Simulation summary

* K4HgPAs (Cm): PET-OMat-S (machine-learned potential) cell volume per atom 37.9 A^3/atom
* GeSi2C2Sn (I-4m2): PBEsol cell volume per atom 15.3 A^3/atom